crystal	system	functional	remark	result
freestanding (010)-oriented monoclinic Hf₀.₅Zr₀.₅O₂ (P21/c) thin film with a thickness of 6 cation layers	Hf/Zr alternating plane by plane, coverage of 1 added O (as peroxide) per 27 Å² on each face	HSE06 on r2SCAN+rVV10 geometries	not checked against measurements; the k-mesh can miss a band edge	ionization energy averaged over both surfaces 8.91 eV; Eea averaged over the two sides 3.71 eV; computed band gap Eg (counting any surface states) 5.21 eV
a free-standing (001) film of 8 cation layers cut from polar orthorhombic (Pca21) ZrO2	polar axis c, with 1 × (F⁻ added on the positive face and O replaced by F on the negative face) per 27 Å² cell	r2SCAN+rVV10	the same calculation in HSE06 missed its lab check; the k-mesh can miss a band edge	IE from the bulk valence band edge (P⁺ face) 6.63 eV; IP (bulk VBM, P⁻ surface) 7.56 eV
a free-standing (110) film of 6 cation layers cut from tetragonal (P42/nmc) HfO2	indexed on a 3.6 × 3.6 × 5.2 Å cell, with 4 H2O taken up on each face per 26 Å² cell	r2SCAN+rVV10	not checked against measurements; some molecules are loosely bound and turn easily; sensitive to the arrangement of H; the k-mesh can miss a band edge	ionization energy averaged over both surfaces 6.52 eV; Eea averaged over the two sides 1.35 eV; computed band gap Eg (counting any surface states) 5.17 eV